| Crystal | Space group | Case | Functional | Remark | Result |
|---|---|---|---|---|---|
| Mg2SbI | I-42d | - | r2SCAN+rVV10 | - | bulk modulus K 27 GPa |
| ScAg2Sn | P4/nmm, no. 129 | - | r2SCAN | - | net spin moment 0.00 μB/atom |
| TiWO4 | P21/m, no. 11 | - | r2SCAN | - | bulk modulus K 197 GPa |
| Mg2Ta13Sb20 | C2/m, no. 12 | no spin | r2SCAN+rVV10 | - | formation energy from the elements -0.15 eV/atom |
| SrRh2O4 | I41/amd, no. 141 | no spin | r2SCAN | - | computed VBM–CBM gap 1.40 eV |
| CoGaAl | Cmcm, no. 63 | - | r2SCAN | - | formation energy from the elements -0.31 eV/atom |
| GeSe2S | P3221, no. 154 | (10-11)-oriented surface | r2SCAN | - | specific surface energy 0.26 J m-2 |
| CuMgAlTe3 | P21, no. 4 | - | r2SCAN+rVV10 | - | net spin moment 0.00 μB/atom |
| CuTaO3 | C2/m, no. 12 | - | r2SCAN | - | bulk modulus K 62 GPa |
| AgGeSb2 | Pm | - | r2SCAN+rVV10 | - | net spin moment 0.00 μB/atom |
| wurtzite MnO | P63mc | (0001) surface | r2SCAN+U | may be polar | specific surface energy 1.44 J m-2 |
| Ga2V5S8 | P1, no. 1 | (043)-oriented surface | r2SCAN | perhaps lowered by a distortion | specific surface energy 0.85 J m-2 |
| LaTa5N4 | P2/m, no. 10 | - | r2SCAN | - | V/N 13.7 Å3/atom |
| LuRu2Si2 | I4/mmm | - | r2SCAN | - | G 84 GPa; E-modulus 217 GPa |
| Mg5CrAs4 | C2/m, no. 12 | - | r2SCAN+rVV10 | - | formation energy from the elements -0.61 eV/atom |
| Cr2GaN | P63/mmc | double counting: fixed, bands: pbesol, kelvin: 600 | PBEsol+DMFT at 600 K with no U on the anions and a fixed double counting, paramagnetic | - | charge gap of the paramagnetic DMFT solution 0.0 eV; DMFT quasiparticle mass enhancement m*/m_b 4.25; Sommerfeld constant per formula unit calculated within DMFT 55.7 mJ/(mol K²); largest screened local moment along one axis from paramagnetic DMFT 1.85 μB; maximum root-mean-square z component of the instantaneous local moment in DMFT 2.62 μB |